Computed values

According to ωB97M-V/SMD//B3LYP-D4, the second transition state in the aqueous cleavage of the Zr-O bond of ZrF3-OZr(OH)3 (a cluster model of ZrO2) by HF (3 further explicit waters, etchant at 1 mol/L, a path on which the metal first binds the new group; at this point: 2 H transfers) has a Wiberg bond index of the Zr–O bond to the leaving group of 0.90, an IAO partial charge of the central Zr of 1.92 e and a leaving-oxygen IAO charge of -0.84 e.
According to PBEsol on r2SCAN geometries, an Au-on-Si substitution (AuSi) in Si1 Ti1 (space group Pnma) (rich limits from the elemental reference phases or the onset of spontaneous vacancy formation, neglecting secondary compound phases) (remark: not checked against measurements) has a dissolution energy of Au from bulk Au (Ti-rich) of -0.09 eV and a dissolution energy of Au from bulk Au (Si-rich) of 1.62 eV.
At the B3LYP-D4/C-PCM level, the third transition state in the aqueous cleavage of the Si-Sb bond of SiF3-SbH2 (a cluster model of antimony-doped silicon) by OH⁻ (3 further explicit waters, etchant at 1 mol/L, associative path; at this point: H transfer) shows a Si–Sb distance to the leaving group of 4.404 angstrom and an imaginary frequency (absolute value) of 493 cm^-1.
At the PBE0-D3(BJ) on r2SCAN+rVV10 geometries level, one NO molecule in p-OSG (SiCOH) with 2 CH3 per 3 Si (cell composition Si27C18O45H54) (remark: not checked against measurements; the glass is a bond-switching model; the search can miss sites where the gas takes an electron or reacts; in some cells the top is approximate, as no saddle converged, or a lower path may be missing) shows a 5-cell median of the bottleneck energy on the easiest permeation path through the glass, relative to the permeant in vacuum of -0.13 eV and an activation energy for diffusion, from the most stable site to the top of the easiest path through the glass (median of 5 cells) of 0.07 eV.
At the PBEsol on r2SCAN geometries level, a La-on-Ni substitution (LaNi) in Ni1 Si2 (space group Fm-3m) (remark: not checked against measurements) shows a La impurity formation energy, referenced to bulk La and bulk Ni of 5.49 eV.
At the DD-r2SCAN level, F on O's site next to Hf on Al's site in α-Al2O3 (space group R-3c) (in its lowest form at each charge) (remark: the supercell may bias an open shell's anisotropy; not checked against measurements) shows a lowest diagonal component of the elastic dipole tensor in its principal axes, for charge state -1 and a Fermi level at the valence band edge (positive if it swells the crystal) of 14.7 eV, an intermediate principal component of the defect elastic dipole in charge state -1, Fermi energy at the valence-band maximum, positive for a defect that expands the host of 26.6 eV and a most positive principal value of the elastic dipole tensor for charge state -1, Fermi level pinned at the VBM (positive for an expansive defect) of 36.8 eV.
According to r2SCAN + dilute-defect thermodynamics, Al6 Re1 (space group Cmcm) (0.2 atomic percent excess rhenium) (remark: this method missed its lab check on diffusion in compounds; a lower path may exist) has a Q_eff for Re interstitial-mediated diffusion, ∥ b, 300 °C (E_f + Em) of 2.53 eV.
At the ωB97M-V/SMD//B3LYP-D4 level, the acid hydrolysis of the Ge-O bond in GeH3-OH by aqueous H3O⁺ (with 3 extra explicit water molecules and 1 M etchant, via an associative route) (remark: this method missed its lab check) shows a Δ‡G at 25 °C (greatest increase from the reactants or any preceding local minimum) of 34.2 kJ mol⁻¹, a log₁₀(k_TST/s⁻¹) per bond (25 °C, [etchant] = 1 M) of 6.8 and a decimal logarithm of the second-order Eyring rate coefficient per bond in dm³ mol⁻¹ s⁻¹ at 25 °C and infinite dilution of 6.8.
According to r2SCAN, a Zn atom (bonded to 4 O; 2.44 Å from the defect) at interstitial H (charge -1; as a hydroxyl; nearest metals Ga at 2.3 Å, Zn at 2.4 Å, Zn at 2.6 Å, Zn at 2.7 Å and Zn at 3.0 Å) in amorphous Ga-Zn-O with Ga:Zn = 1:2 (remark: not checked against measurements; a learned potential made the glass; metals trap two of the electrons, and in HSE06 such forms are almost never as stable as charge +1; includes a lasting rearrangement of the glass; without the cell's charged background, about 0.2 eV higher per unit of positive charge; with the core hole its sign may differ) has a Zn 1s XPS binding energy shift (initial-state approximation) referenced to the mean of all Zn sites in the defect-free film of 0.30 eV and a Zn 1s BE shift (initial state only, same atom, defective minus pristine) of 0.24 eV.
At the LDA on rescaled PBEsol geometries level, the ledge along [1-10] on the (110)-oriented surface of Mo1 Si2 (C11b structure, unreconstructed single-layer step on the vicinal (3 3 -2) surface, 11.7 Å terraces, third-lowest-energy edge termination (PBEsol, midway chemical potentials), least-coordinated atom Mo with 5 neighbours, 1 Si atom per period short of bulk plus terraces) (remark: the same calculation in r2SCAN+rVV10 missed its lab check) shows an E_step per period (μ halfway between the pure-element limits) of 1573 meV, a ledge energy per unit length at the centre of the chemical potential window set by the pure elements of 349.7 meV/Å, a step energy per repeat unit under Mo-rich conditions (Δμ_Mo = 0 relative to elemental Mo) of 1137 meV and a step energy per repeat unit under Si-rich conditions (Δμ_Si = 0 relative to elemental Si) of 2009 meV.
At the r2SCAN level, a Zn atom (bonded to 4 O; 3.77 Å from the defect) at an O vacancy with one H 2.7 Å away (charge -1; as H on metal; the missing O was bonded to 1 In and 2 Zn; the metals nearest to the vacant site are Zn at 1.2 Å, Zn at 1.8 Å, In at 2.3 Å, Ga at 2.9 Å and Ga at 2.9 Å) in non-crystalline InGaZnO4 (remark: not checked against measurements; a learned potential made the glass; metals trap two of the electrons, and in HSE06 such forms are almost never as stable as charge +1; without the cell's charged background, about 0.2 eV higher per unit of positive charge; with the core hole its sign may differ) shows a Zn 1s XPS binding energy shift (initial-state approximation) referenced to the mean of all Zn sites in the defect-free film of 0.01 eV and a Zn 1s BE shift (initial state only, same atom, defective minus pristine) of -0.04 eV.
At the HSE06 on r2SCAN+rVV10 geometries level, Ca-Si codoped zincblende Al0.67Sc0.33N with 8.33% and 8.33% of the cations replaced, respectively (no applied stress, one SQS realization with cell contents Al24Sc16Si4Ca4N48) (remark: not checked against measurements) shows a valence-band maximum relative to that of the wurtzite phase, aligned at the anions of -0.13 eV and a conduction band edge position relative to the wurtzite conduction band edge, aligned at the anions of -0.33 eV.
According to optB88-vdW//rev-vdW-DF2, Ni(tmeda)(CH3)Cl* + H* → Ni(tmeda)Cl* + CH4* on Ni(111) (tmeda: tetramethylethylenediamine) (remark: this method puts whole depositions too far uphill) has a ΔrE for separately adsorbed species of -0.96 eV.
According to ωB97M-V//r2SCAN+rVV10, the reaction Sn(tfac)3* + F* → Sn vacancy + SnF(tfac)3(g) (tfac = trifluoroacetylacetonate) at a top Sn atom (originally bonded to 6 F) on SnF4(001) (1.65 nm² supercell) (remark: not checked against measurements; a state may be metastable; crowded by its periodic images) has a desorption energy (E_des) of the etch product of 3.53 eV.
At the r2SCAN level, Hf0.5Zr0.5O2:Ti (Pca2₁, Ti on 12.5% of cation sites) ((001)-oriented film at 0% epitaxial strain, biaxial, one Hf14Zr14Ti4O64 special quasirandom structure, uniform switching through the Pbcm phase, oxygen ions passing through the cation planes) (remark: the same calculation in r2SCAN+rVV10 missed its lab check; real films switch at far lower fields) shows an intrinsic coercive field from max. dE/dP along the path, forward switching of 14.3 MV/cm and a theoretical intrinsic coercivity from the steepest slope of the polarization-reversal path, backward of 14.3 MV/cm.
According to DD-r2SCAN, a Ga–N defect pair (GaSi–NO) in alpha-quartz SiO2 (energetically preferred configuration in each charge state) (remark: depends on the cell's size; not checked against measurements) has a charge-state +1 relaxation volume, Fermi level pinned to the valence band edge of -1.5 Å³ and a defect relaxation volume in charge state +1 at EF = E_CBM of 19.1 Å³.
According to B3LYP-D4/C-PCM, the fifth transition state in the aqueous cleavage of the B-N bond of B(NH2)2-NHB(NH2)2 (a cluster model of boron nitride) by acid hydrolysis with H3O⁺ (3 further explicit waters, etchant at 1 mol/L, associative path; at this point: H transfer) has a B–N distance to the leaving group of 1.609 angstrom and an imaginary frequency (absolute value) of 853 cm^-1.
At the LDA on PBEsol geometries level, randomly distributed substitutional Rh on Ni sites in Ni1 Si1 (space group Pnma) (defect-to-lattice-site ratio 3.1:100, corresponding to 6% of the nickel positions) shows a density of states at the Fermi level of 0.27 states/(eV atom).
At the RPBE//rev-vdW-DF2 level, the loss of one H atom from adsorbed (CH3)3CNH2 to the Ir(111) surface, leaving CH3C(CH2)(CH3)NH2* and H*, at a CH2CHCH2 precoverage of 2.9 per nm² (supercell area of 1.03 nm²) shows a transition-state energy relative to that on the clean surface, both referenced to the gas phase of 1.34 eV.
According to r2SCAN on r2SCAN+rVV10 geometries, 2H-MoTe2:Ta (P63/mmc, [Ta] = 5.4×10²⁰ cm⁻³, 4.17% of Mo sites) (periodically doped bulk layered solid, neutral dopants, cell held at the pristine r2SCAN+rVV10 size and shape, no spin-orbit interaction) (remark: not checked against measurements) has an Ec(K) − E_CBM in the undoped host of 0.139 eV, a change in the K-point conduction valley energy measured from the band edge due to doping of 0.013 eV, an energy depth of the K valence valley under the valence band edge, undoped host of 0.071 eV and a doped-minus-undoped depth of the valence valley at K below the valence band edge of -0.037 eV.
According to r2SCAN, tin at the coincidence-lattice interface between Mo(110) and bcc Ta(110) (solute at the most open Mo position (substitutional), 0.63 nm² per solute, 9:8 matched surface cells, 19.5° in-plane twist, 1.1% and 1.1% strain on Ta) (remark: not checked against measurements; an idealized interface, with no sites tried inside the Ta; an atom of the conductor has entered the other material) has an energy of the segregated solute minus that of the solute on a substitutional site in bulk Mo of 0.00 eV.
According to r2SCAN on r2SCAN+rVV10 geometries, a vacuum-separated ZrO2 (010) slab containing 6 cation planes and constructed from the antipolar orthorhombic structure (space group Pbca) (orientation given for a 10.1 × 5.3 × 5.1 Å bulk cell, top and bottom each with 2 × (O exchanged for 2 F) per 51 Å²) (remark: not checked against measurements; the bare film is only metastable) has a substitution energy per O replaced with 2 F, relative to the clean slab, with HF as reactant and H2O as by-product (negative if exothermic) of -2.951 eV.
At the r2SCAN level, a Ga atom (bonded to 4 O; 2.74 Å from the defect) at an O vacancy (charge 0; the missing O was bonded to 3 Ga; nearest metals Ga at 1.6 Å, Ga at 1.6 Å, Ga at 2.7 Å, Ga at 3.1 Å and Ga at 3.6 Å) in amorphous Ga2O3 (remark: not checked against measurements; a learned potential made the glass; with the core hole its sign may differ) shows a Ga 1s XPS binding energy shift (initial-state approximation) referenced to the mean of all Ga sites in the defect-free film of 0.51 eV and a Ga 1s BE shift (initial state only, same atom, defective minus pristine) of 0.21 eV.
According to PBEsol on HSE06 geometries, a regular As-As bond with added F (charge -1; 0.2 Å into the In0.5Ga0.5As from the interface; nearest its centre are F at 2.2 Å, Ga at 3.1 Å and Al at 3.3 Å) in a stack of Al2O3/As-terminated In0.5Ga0.5As(001) (remark: atoms' shifts narrowly missed their lab check; one small model of the interface; the alloy is an ordered stand-in; the passivant doesn't stay bonded at the defect) has an In 3d ΔBE due to the defect (initial state, single atom, r = 6.7 Å from the defect centre) of -0.04 eV and an O 1s ΔBE due to the defect (initial state, single atom, r = 6.8 Å from the defect centre) of -0.02 eV.